Computed values

* Ca<sub>2</sub>AgZn in No. 38: r2SCAN ΔH<sub>f</sub> -0.28 eV/atom
* LaGa<sub>6</sub>Al in No. 123: r2SCAN ΔH<sub>f</sub> -0.34 eV/atom
* HoCrO4 in I4122: r2SCAN+U ΔH<sub>f</sub> -2.82 eV/atom
* K<sub>3</sub>Y(BO<sub>3</sub>)<sub>2</sub> in No. 164: r2SCAN ΔH<sub>f</sub> -2.69 eV/atom
* CuZn2 in Cmcm: r2SCAN ΔH<sub>f</sub> -0.09 eV/atom [expt.: CuZn2 (phase not stated): formation enthalpy = -10.4 kcal/mol (298 K)]
* PrFe(CN)<sub>6</sub>·4H<sub>2</sub>O in No. 63: r2SCAN+rVV10 ΔH<sub>f</sub> -0.54 eV/atom
* Hf(BH<sub>4</sub>)<sub>4</sub> in No. 215: r2SCAN+rVV10 ΔH<sub>f</sub> -0.20 eV/atom
* TlBiCoCl<sub>6</sub> in No. 149: r2SCAN+U+rVV10 ΔH<sub>f</sub> -1.10 eV/atom
* Mg6NiFeO8 in Pmmm: r2SCAN+U ΔH<sub>f</sub> -2.62 eV/atom
* ScPd6Ga in Cmmm: r2SCAN ΔH<sub>f</sub> -0.67 eV/atom
* TiIr<sub>6</sub>Zn<sub>5</sub> in No. 71: r2SCAN ΔH<sub>f</sub> -0.41 eV/atom
* CuN<sub>4</sub>S<sub>4</sub>Cl<sub>2</sub> in No. 62: r2SCAN+rVV10 ΔH<sub>f</sub> 0.17 eV/atom
* RbAgCrBr6 in P312: r2SCAN+U+rVV10 ΔH<sub>f</sub> -0.93 eV/atom
* Sn<sub>3</sub>(AsO<sub>4</sub>)F<sub>3</sub> in No. 146: r2SCAN ΔH<sub>f</sub> -1.81 eV/atom
* NiCr2TiO6 in R3: r2SCAN+U ΔH<sub>f</sub> -2.41 eV/atom
* Na<sub>2</sub>Sc<sub>2</sub>RuO<sub>6</sub> in No. 12: r2SCAN ΔH<sub>f</sub> -2.54 eV/atom
* Ba<sub>2</sub>La<sub>3</sub>Cu<sub>2</sub>CmO<sub>10</sub> in No. 38: r2SCAN+U ΔH<sub>f</sub> -2.93 eV/atom
* Li3Y2PuSe6 in C2/m: r2SCAN ΔH<sub>f</sub> -1.89 eV/atom
* Ca<sub>3</sub>Fe<sub>2</sub>Hf<sub>2</sub>SiO<sub>12</sub> in No. 142: r2SCAN+U ΔH<sub>f</sub> -3.15 eV/atom
* K<sub>2</sub>AuI in No. 11: r2SCAN+rVV10 ΔH<sub>f</sub> -0.94 eV/atom
* Pb<sub>3</sub>EuI<sub>8</sub> in No. 166: r2SCAN+rVV10 ΔH<sub>f</sub> -1.01 eV/atom
* Cu<sub>3</sub>CrO<sub>6</sub> in No. 146: r2SCAN+U ΔH<sub>f</sub> -0.92 eV/atom
* Sc<sub>4</sub>Co<sub>3</sub>Ga<sub>16</sub> in No. 123: r2SCAN ΔH<sub>f</sub> -0.47 eV/atom
* LiCa2Br5 in Cmcm: r2SCAN+rVV10 ΔH<sub>f</sub> -2.09 eV/atom